First-principles data

## low-density a-InGaZnO4 (ρ = 5.24 g/cm³), O atom (bonded to 3 Zn; 3.44 Å from the defect) at an O vacancy (charge +2; the missing O was bonded to 1 In, 1 Ga and 1 Zn; nearest metals In at 1.8 Å, Zn at 2.1 Å, Ga at 2.5 Å, Zn at 2.8 Å and Zn at 3.1 Å)
HSE06 on r2SCAN geometries results
remark: such values missed their lab check; a learned potential made the glass; includes a lasting rearrangement of the glass
C_Q(¹⁷O): 5.18 MHz